{"compound": "Hf2Zr3Cu", "space_group": "P4/mmm", "method": "rSCAN", "calculated bandgap [eV]": 0.00}